crystal; space group; theory; energy relative to the rutile phase [meV atom⁻¹]
beta-cristobalite SiO2; I-42d; revPBE+D3(BJ); -24.23